Relaxed structures from a DFT study of I on Te's site in Bi3SbTe6 (R-3m)

They can include metastable forms and reference structures, such as a clean host or a free molecule. Learned potentials proposed many of the starting structures, and made any amorphous part.

A periodic cell (Bi18ISb6Te35, charge +1), relaxed in r2SCAN+rVV10:
60
Lattice="-4.3691 -2.5225 -10.4233 8.7383 5.045 -10.4233 0 -15.1351 0" pbc="T T T"
Sb 4.368 -7.569 -18.858
Bi 4.362 -0.019 -18.808
Te 4.383 -10.012 -17.133
Te 2.248 -6.346 -17.096
Te 2.122 1.222 -17.129
Te 4.345 -2.515 -17.007
Te 0.004 -5.045 -14.305
Te -0.008 -12.665 -14.166
Te 2.221 -8.809 -14.158
Te 6.512 -8.808 -14.171
Te 4.375 -5.12 -14.205
Te 2.139 -1.244 -14.167
Te 6.59 -1.239 -14.163
I 4.363 2.521 -14.231
Bi -2.224 -11.352 -12.504
Sb 4.382 -7.564 -12.46
Bi -0.002 -7.526 -12.503
Bi -2.135 -3.79 -12.503
Bi 2.167 -3.818 -12.506
Bi 6.593 -3.805 -12.502
Sb 0.001 0.001 -12.465
Bi 2.074 -11.286 -12.343
Bi 4.371 -0.131 -12.346
Bi 6.666 3.847 -12.349
Te -0.01 -10.083 -10.456
Te 4.373 -2.539 -10.456
Te -2.183 -13.866 -10.436
Te 4.367 -10.08 -10.418
Te -2.183 -6.309 -10.434
Te 2.196 -6.309 -10.437
Te 6.555 -6.306 -10.433
Te 0.01 -2.531 -10.438
Te 2.171 1.25 -10.426
Te 6.563 1.251 -10.422
Bi -0.014 -12.623 -8.374
Bi 2.174 -8.824 -8.367
Bi 6.535 -8.829 -8.382
Sb -0.004 -5.047 -8.437
Bi 2.169 -1.272 -8.371
Bi 6.552 -1.273 -8.368
Sb 4.356 2.513 -8.42
Bi -2.257 -8.8 -8.328
Bi 4.36 -5.126 -8.33
Bi -2.124 -1.227 -8.348
Te -2.236 -11.385 -6.673
Te 2.244 -11.38 -6.673
Te -0.006 -7.495 -6.671
Te -2.109 -3.811 -6.71
Te 2.129 -3.818 -6.673
Te 4.378 0.062 -6.67
Te 4.366 -7.591 -6.582
Te 0.018 0.008 -6.589
Te 0.004 -10.093 -3.881
Te 2.121 -6.271 -3.78
Te 2.24 1.294 -3.776
Te -0.002 -2.571 -3.748
Bi 0.018 -12.569 -2.079
Sb 0.008 -5.037 -2.037
Te 0.005 -7.558 -0.014
Te 0.012 0.004 -0.034

A periodic cell (Bi18ISb6Te35, charge +1), relaxed in r2SCAN+rVV10:
60
Lattice="-4.3691 -2.5225 -10.4233 8.7383 5.045 -10.4233 0 -15.1351 0" pbc="T T T"
Sb 4.368 -7.574 -18.845
Bi 4.356 -0.098 -18.693
Te 4.378 -10.006 -17.056
Te 2.253 -6.33 -17.114
Te 2.115 1.218 -17.061
Te 4.365 -2.552 -16.99
Te 0.028 -5.058 -14.282
Te 4.345 2.507 -14.286
Te 0.004 -12.667 -14.175
Te 2.224 -8.793 -14.16
Te 6.481 -8.792 -14.215
Te 4.364 -5.113 -14.165
Te 2.142 -1.232 -14.174
Te 6.603 -1.243 -14.165
Bi -2.09 -3.822 -12.575
Bi 6.478 3.74 -12.582
Bi -2.18 -11.351 -12.464
Bi 2.203 -11.34 -12.459
Bi 0 -7.553 -12.459
Bi 2.189 -3.78 -12.464
Bi 6.57 -3.788 -12.46
Sb 0.016 0.01 -12.453
Bi 4.387 0.01 -12.459
Sb 4.379 -7.571 -12.439
Te -2.191 -13.894 -10.428
Te 0 -10.09 -10.426
Te 4.39 -10.091 -10.424
Te -2.196 -6.287 -10.426
Te 2.185 -6.307 -10.424
Te 6.568 -6.327 -10.424
Te -0.018 -2.523 -10.43
Te 4.372 -2.524 -10.424
Te 2.186 1.261 -10.424
Te 6.566 1.28 -10.426
Bi -0.017 -12.621 -8.39
Bi -2.199 -8.827 -8.387
Bi 2.181 -8.831 -8.388
Bi 4.367 -5.059 -8.388
Sb -0.009 -5.045 -8.423
Bi 2.17 -1.273 -8.389
Bi 6.551 -1.261 -8.39
Sb 4.348 2.509 -8.408
Bi 6.466 -8.791 -8.268
Bi -2.111 -1.219 -8.267
Te -2.234 -11.371 -6.688
Te 2.23 -11.383 -6.678
Te 0.008 -7.499 -6.688
Te 2.144 -3.822 -6.692
Te 4.367 0.054 -6.679
Te 4.342 -7.556 -6.566
Te -2.11 -3.821 -6.637
Te 0.024 0.014 -6.567
Te 0.007 -10.064 -3.859
Te -0.005 -2.606 -3.793
Te 2.255 1.302 -3.788
Te 2.121 -6.283 -3.741
Bi 0.014 -12.513 -2.15
Sb 0 -5.034 -2.02
Te 0.001 -7.569 -0.001
I 0.001 -0.001 0

A periodic cell (Bi18ISb6Te35, charge +1), relaxed in r2SCAN+rVV10:
60
Lattice="-4.3691 -2.5225 -10.4233 8.7383 5.045 -10.4233 0 -15.1351 0" pbc="T T T"
Sb 4.367 -7.568 -18.833
Bi 4.352 -0.019 -18.802
Te 2.129 -13.901 -17.102
Te 4.352 -10.013 -17.059
Te 2.25 -6.34 -17.11
Te 4.356 -2.528 -17.03
Te -0.002 -5.063 -14.284
Te -0.004 -12.643 -14.22
Te 4.38 -12.602 -14.236
Te 2.229 -8.8 -14.16
Te 6.492 -8.792 -14.162
Te 4.39 -5.122 -14.211
Te 2.157 -1.219 -14.225
Te 6.612 -1.23 -14.173
Sb 0.01 -15.043 -12.582
Bi -2.232 -3.83 -12.574
Bi 2.252 -3.82 -12.573
Bi -2.197 -11.354 -12.456
Bi 2.215 -11.344 -12.461
Bi 6.55 -11.345 -12.466
Bi 0.005 -7.545 -12.457
Bi 6.578 -3.778 -12.463
Bi 4.389 0.02 -12.465
Sb 4.375 -7.569 -12.434
Te -2.176 -13.89 -10.422
Te -0.002 -10.086 -10.425
Te 4.371 -10.091 -10.424
Te -2.179 -6.29 -10.424
Te 2.177 -6.287 -10.424
Te 6.554 -6.303 -10.423
Te -4.35 -2.523 -10.418
I 0.002 -2.521 -10.426
Te 4.351 -2.519 -10.43
Te 2.184 1.249 -10.423
Te 6.555 1.263 -10.425
Bi -0.005 -12.63 -8.396
Sb 4.351 -12.608 -8.415
Bi -2.217 -8.834 -8.384
Bi 2.194 -8.826 -8.394
Bi 6.531 -8.832 -8.385
Bi 4.357 -5.055 -8.386
Bi 6.558 -1.267 -8.383
Bi -2.253 -16.358 -8.28
Sb -0.016 -5.135 -8.274
Bi 2.234 -1.215 -8.271
Te -2.227 -11.377 -6.685
Te 2.239 -11.369 -6.691
Te 0.004 -15.113 -6.571
Te 4.372 -7.561 -6.621
Te 0.001 -7.534 -6.631
Te -2.157 -3.82 -6.624
Te 2.158 -3.812 -6.625
Te 4.396 0.078 -6.631
Te 2.209 -13.839 -3.795
Te -0.002 -10.095 -3.805
Te -0.021 -2.595 -3.793
Te 2.129 -6.288 -3.733
Bi 0.007 -12.599 -2.031
Sb 0.015 -5.048 -2.016
Te 0 -7.564 0

A periodic cell (Bi36ISb12Te71, charge +1), relaxed in r2SCAN+rVV10:
120
Lattice="-4.3691 -12.6126 10.4233 -13.1074 2.5225 10.4233 -13.1074 -2.5225 -10.4233" pbc="T T T"
Te -15.37 -3.829 -6.666
Te -13.109 -2.526 -3.8
Te -15.359 -6.278 -3.716
Te -17.483 -2.596 -3.717
Te -8.733 -2.592 -3.718
Bi -15.28 -8.828 -2.004
Sb -8.743 -5.051 -2
Sb -17.479 -5.049 -1.994
Bi -13.108 -5.029 -2.036
Bi -19.655 -1.256 -2.007
Bi -15.277 -1.273 -2.038
Bi -10.941 -1.272 -2.039
Bi -6.561 -1.257 -2.011
Te -15.303 -11.369 0.002
Te -17.477 -7.572 0.006
Te -13.106 -7.568 0
Te -8.738 -7.568 0
Te -19.667 -3.784 0.004
Te -15.29 -3.784 0
Te -10.923 -3.784 0
Te -6.551 -3.783 0.003
Te -21.868 -0.001 -0.001
Te -17.476 0.001 -0.001
Te -13.107 0 0
Te -8.738 0 0
Te -4.346 0.001 0
I 0 0 0
Bi -21.838 -10.088 2.021
Sb -17.472 -10.08 2.003
Bi -13.105 -10.077 2.016
Bi -24.028 -6.3 2.018
Bi -19.639 -6.293 2.047
Bi -15.3 -6.291 2.042
Bi -10.902 -6.289 2.044
Bi -6.567 -6.297 2.035
Sb -21.844 -2.525 1.996
Bi -17.472 -2.537 2.038
Sb -13.102 -2.519 2
Bi -8.737 -2.536 2.037
Sb -4.367 -2.521 1.983
Bi -19.743 -13.821 2.146
Bi -15.203 -13.821 2.145
Bi -26.213 -2.62 2.145
Te -24.086 -8.861 3.716
Te -19.599 -8.863 3.727
Te -15.349 -8.861 3.726
Te -10.861 -8.865 3.722
Te -6.615 -8.864 3.724
Te -21.846 -4.973 3.723
Te -13.105 -4.968 3.729
Te -4.369 -4.971 3.716
Te -19.722 -1.298 3.719
Te -15.228 -1.296 3.723
Te -10.982 -1.295 3.725
Te -6.486 -1.296 3.715
Te -21.875 -12.596 3.825
Te -13.073 -12.592 3.82
Te -17.474 -12.523 3.761
Te -26.216 -5.08 3.823
Te -17.47 -5.039 3.805
Te -8.735 -5.042 3.802
Te -23.953 -1.304 3.759
Te -21.848 -7.57 6.621
Te -13.113 -7.573 6.617
Te -4.366 -7.532 6.599
Te -17.509 -0.02 6.602
Te -8.708 -0.016 6.598
Te -24.096 -11.316 6.707
Te -19.602 -11.317 6.699
Te -15.355 -11.316 6.699
Te -10.861 -11.314 6.703
Te -6.63 -11.308 6.663
Te -26.214 -7.642 6.707
Te -17.478 -7.645 6.693
Te -8.737 -7.639 6.699
Te -15.234 -3.752 6.697
Te -6.497 -3.751 6.706
Te -23.968 -3.748 6.698
Te -19.723 -3.747 6.701
Te -10.984 -3.749 6.695
Te -13.11 -0.089 6.661
Bi -4.369 -9.992 8.277
Bi -15.38 1.208 8.278
Bi -10.84 1.209 8.276
Sb -26.216 -10.092 8.438
Bi -21.846 -10.076 8.386
Sb -17.481 -10.093 8.423
Bi -13.112 -10.075 8.385
Sb -8.739 -10.088 8.426
Bi -24.015 -6.315 8.387
Bi -19.681 -6.323 8.378
Bi -15.283 -6.321 8.381
Bi -10.944 -6.319 8.375
Bi -6.554 -6.312 8.404
Bi -17.478 -2.535 8.406
Sb -13.111 -2.532 8.419
Bi -8.744 -2.524 8.402
Te -24.032 -8.829 10.42
Te -19.66 -8.828 10.423
Te -15.293 -8.829 10.422
Te -10.916 -8.828 10.418
Te -6.541 -8.846 10.423
Te -17.477 -5.045 10.422
Te -13.105 -5.04 10.416
Te -8.738 -5.045 10.423
Te -15.28 -1.243 10.42
Te -10.935 -1.243 10.422
Bi -24.022 -11.355 12.434
Bi -10.928 -11.356 12.43
Sb -21.84 -7.562 12.423
Sb -13.104 -7.563 12.415
Bi -15.303 -3.785 12.427
Bi -19.642 -11.34 12.462
Bi -15.306 -11.34 12.461
Bi -17.475 -7.583 12.459
Te -21.85 -10.02 14.141
Te -13.1 -10.016 14.139
Te -15.224 -6.334 14.138
Te -17.474 -10.086 14.223
Te -15.212 -8.783 17.088

A periodic cell (Bi18ISb6Te35, charge +1), relaxed in HSE06:
60
Lattice="-4.3691 -2.5225 -10.4233 8.7383 5.045 -10.4233 0 -15.1351 0" pbc="T T T"
Sb 4.36 -7.577 -18.856
Bi 4.351 -0.101 -18.703
Te 4.374 -9.997 -17.09
Te 2.256 -6.339 -17.145
Te 2.098 1.209 -17.094
Te 4.362 -2.558 -17.028
Te 6.475 -8.785 -14.182
Te 0.034 -5.054 -14.244
Te 4.352 2.511 -14.25
Te 0.009 -12.675 -14.141
Te 2.239 -8.786 -14.128
Te 4.367 -5.121 -14.132
Te 2.136 -1.224 -14.141
Te 6.619 -1.235 -14.131
Bi -2.085 -3.819 -12.564
Bi 6.482 3.742 -12.57
Bi -2.175 -11.348 -12.452
Bi 2.193 -3.778 -12.452
Bi 2.208 -11.338 -12.448
Sb 4.385 -7.567 -12.429
Bi 0.006 -7.55 -12.447
Bi 6.573 -3.785 -12.447
Sb 0.023 0.014 -12.441
Bi 4.392 0.013 -12.449
Te -2.191 -13.893 -10.429
Te 0.001 -10.092 -10.425
Te 4.39 -10.091 -10.424
Te -2.196 -6.287 -10.426
Te 2.185 -6.307 -10.424
Te 6.568 -6.328 -10.424
Te -0.018 -2.524 -10.429
Te 4.371 -2.522 -10.425
Te 2.186 1.261 -10.424
Te 6.566 1.279 -10.426
Bi -0.022 -12.624 -8.4
Bi -2.201 -8.83 -8.4
Bi 2.177 -8.834 -8.4
Bi 4.361 -5.062 -8.4
Sb -0.015 -5.049 -8.434
Bi 2.164 -1.275 -8.4
Bi 6.547 -1.265 -8.402
Sb 4.341 2.506 -8.42
Bi 6.46 -8.795 -8.279
Bi -2.115 -1.221 -8.279
Te -2.251 -11.379 -6.722
Te 2.236 -11.391 -6.711
Te 0.005 -7.491 -6.72
Te -2.104 -3.827 -6.67
Te 2.129 -3.83 -6.724
Te 4.362 0.061 -6.713
Te 4.335 -7.56 -6.604
Te 0.018 0.011 -6.603
Te 0.01 -10.058 -3.821
Te -0.002 -2.616 -3.76
Te 2.272 1.312 -3.755
Te 2.118 -6.274 -3.71
Bi 0.019 -12.51 -2.14
Sb 0.007 -5.032 -2.008
Te 0.001 -7.569 -0.001
I 0.001 0 0

A periodic cell (Bi18ISb6Te35, net moment 1 μB), relaxed in HSE06:
60
Lattice="-4.3691 -2.5225 -10.4233 8.7383 5.045 -10.4233 0 -15.1351 0" pbc="T T T"
Sb 4.349 -7.576 -18.876
Bi 4.345 -0.094 -18.698
Te 2.253 -6.336 -17.161
Te 4.369 -10.001 -17.105
Te 2.092 1.206 -17.103
Te 4.364 -2.558 -17.047
Te 6.477 -8.782 -14.169
Te 0.034 -5.058 -14.228
Te 4.353 2.512 -14.241
Te 0.007 -12.669 -14.123
Te 2.238 -8.787 -14.116
Te 4.362 -5.119 -14.114
Te 2.139 -1.228 -14.123
Te 6.617 -1.238 -14.116
Bi -2.09 -3.81 -12.577
Bi 6.489 3.746 -12.588
Bi -2.17 -11.351 -12.442
Bi 2.206 -11.328 -12.446
Bi 0.009 -7.558 -12.44
Sb 4.388 -7.555 -12.402
Bi 2.192 -3.773 -12.443
Bi 6.567 -3.783 -12.441
Sb 0.037 0.02 -12.418
Bi 4.4 0.005 -12.446
Te -2.19 -13.894 -10.429
Te 0.001 -10.09 -10.425
Te 4.391 -10.095 -10.423
Te -2.199 -6.281 -10.426
Te 2.185 -6.306 -10.425
Te 6.57 -6.332 -10.426
Te -0.02 -2.519 -10.429
Te 4.37 -2.524 -10.426
Te 2.185 1.261 -10.425
Te 6.56 1.281 -10.423
Sb -0.018 -5.059 -8.453
Bi -0.03 -12.618 -8.405
Bi -2.196 -8.831 -8.41
Bi 2.179 -8.841 -8.408
Bi 4.362 -5.055 -8.41
Bi 2.165 -1.286 -8.404
Bi 6.541 -1.262 -8.409
Sb 4.332 2.501 -8.437
Bi 6.461 -8.804 -8.273
Bi -2.118 -1.224 -8.262
Te -2.247 -11.376 -6.737
Te 2.231 -11.386 -6.729
Te 0.009 -7.495 -6.737
Te -2.106 -3.831 -6.683
Te 2.133 -3.827 -6.737
Te 4.363 0.056 -6.729
Te 4.337 -7.555 -6.623
Te 0.018 0.01 -6.609
Te 0.007 -10.055 -3.804
Te 2.117 -6.277 -3.691
Te 0.002 -2.613 -3.746
Te 2.279 1.316 -3.749
Bi 0.026 -12.519 -2.152
Sb 0.021 -5.037 -1.98
Te 0.001 -7.569 -0.002
I 0.001 0 -0.002

A periodic cell (Bi18ISb6Te35, charge +1), relaxed in DD-RSH-CAM:
60
Lattice="-4.3691 -2.5225 -10.4233 8.7383 5.045 -10.4233 0 -15.1351 0" pbc="T T T"
Sb 4.361 -7.576 -18.848
Bi 4.354 -0.097 -18.688
Te 4.377 -9.994 -17.063
Te 2.259 -6.338 -17.118
Te 2.098 1.21 -17.067
Te 4.364 -2.558 -17
Te 0.033 -5.054 -14.272
Te 4.35 2.51 -14.277
Te 0.007 -12.677 -14.168
Te 2.239 -8.786 -14.154
Te 6.471 -8.786 -14.21
Te 4.364 -5.123 -14.16
Te 2.131 -1.225 -14.169
Te 6.619 -1.235 -14.157
Bi -2.09 -3.82 -12.579
Bi 6.483 3.743 -12.585
Bi -2.174 -11.347 -12.467
Bi 2.204 -11.338 -12.462
Bi 0.003 -7.554 -12.462
Bi 2.195 -3.777 -12.467
Bi 6.569 -3.786 -12.462
Bi 4.389 0.009 -12.464
Sb 4.384 -7.567 -12.436
Sb 0.022 0.013 -12.449
Te -2.191 -13.893 -10.429
Te 0.001 -10.091 -10.425
Te 4.39 -10.091 -10.424
Te -2.196 -6.287 -10.426
Te 2.185 -6.307 -10.424
Te 6.568 -6.328 -10.424
Te -0.018 -2.524 -10.429
Te 4.371 -2.523 -10.425
Te 2.186 1.261 -10.424
Te 6.566 1.28 -10.426
Bi -0.019 -12.62 -8.386
Bi -2.197 -8.83 -8.385
Bi 2.175 -8.835 -8.385
Bi 4.364 -5.059 -8.385
Sb -0.014 -5.049 -8.426
Bi 2.169 -1.275 -8.386
Bi 6.545 -1.266 -8.387
Sb 4.342 2.507 -8.412
Bi 6.465 -8.794 -8.264
Bi -2.116 -1.222 -8.264
Te -2.25 -11.379 -6.695
Te 2.24 -11.389 -6.683
Te 0.007 -7.489 -6.693
Te 2.129 -3.829 -6.698
Te 4.364 0.064 -6.686
Te 4.336 -7.559 -6.576
Te -2.1 -3.826 -6.642
Te 0.02 0.011 -6.575
Te 0.008 -10.058 -3.849
Te -0.004 -2.619 -3.787
Te 2.272 1.311 -3.781
Te 2.115 -6.275 -3.738
Bi 0.016 -12.514 -2.155
Sb 0.006 -5.033 -2.016
Te 0.001 -7.569 -0.001
I 0.001 0 0

A periodic cell (Bi18ISb6Te35, net moment 1 μB), relaxed in DD-RSH-CAM:
60
Lattice="-4.3691 -2.5225 -10.4233 8.7383 5.045 -10.4233 0 -15.1351 0" pbc="T T T"
Sb 4.355 -7.579 -18.849
Bi 4.347 -0.103 -18.672
Te 4.371 -10.005 -17.052
Te 2.251 -6.339 -17.101
Te 4.355 -2.554 -16.961
Te 2.11 1.217 -17.038
Te 0.035 -5.049 -14.314
Te 4.362 2.518 -14.316
Te 0.009 -12.672 -14.179
Te 2.229 -8.792 -14.185
Te 6.478 -8.787 -14.222
Te 4.366 -5.118 -14.175
Te 2.139 -1.226 -14.179
Te 6.608 -1.243 -14.185
Bi -2.083 -3.816 -12.604
Bi 6.483 3.742 -12.585
Bi -2.171 -11.346 -12.46
Bi 2.21 -11.333 -12.478
Bi 0.009 -7.55 -12.479
Bi 2.196 -3.776 -12.46
Bi 6.574 -3.787 -12.478
Bi 4.397 0.011 -12.479
Sb 4.387 -7.56 -12.428
Sb 0.035 0.02 -12.438
Te -2.193 -13.889 -10.43
Te 0.001 -10.089 -10.425
Te 4.389 -10.09 -10.421
Te -2.195 -6.286 -10.427
Te 2.185 -6.307 -10.426
Te 6.566 -6.327 -10.425
Te -0.018 -2.525 -10.43
Te 4.37 -2.524 -10.425
Te 2.185 1.261 -10.425
Te 6.563 1.276 -10.422
Bi -0.026 -12.624 -8.371
Bi -2.203 -8.826 -8.372
Bi 2.174 -8.838 -8.39
Sb -0.017 -5.053 -8.427
Bi 4.362 -5.063 -8.372
Bi 2.161 -1.28 -8.372
Bi 6.541 -1.267 -8.391
Sb 4.334 2.501 -8.417
Bi -2.113 -1.221 -8.264
Bi 6.454 -8.798 -8.246
Te -2.238 -11.37 -6.667
Te 2.232 -11.388 -6.673
Te 0.005 -7.495 -6.676
Te 2.142 -3.822 -6.668
Te 4.361 0.058 -6.672
Te -2.108 -3.827 -6.63
Te 4.336 -7.565 -6.537
Te 0.008 0.003 -6.535
Te 0.016 -10.059 -3.889
Te 2.12 -6.274 -3.751
Te -0.001 -2.609 -3.8
Te 2.26 1.304 -3.814
Bi 0.024 -12.509 -2.178
Sb 0.015 -5.033 -2.007
Te 0.001 -7.568 -0.002
I 0.001 0 -0.003
